First-principles data

r2SCAN gives the (2 0 1) face of Ti3Fe9Al4 (P4/mmm) a specific surface energy of 2.20 J m⁻².

r2SCAN predicts that the (2 1 0) face of ullmannite-type BiIrS has a specific surface energy of 0.99 J m⁻².

r2SCAN+rVV10 gives the (1 0 0) face of AuCu3-type LuPd3 a specific surface energy of 2.05 J m⁻².

r2SCAN+rVV10 predicts that the (13-1) surface of Pr3IrTe4 (Cc) has a specific surface energy of 0.83 J m⁻².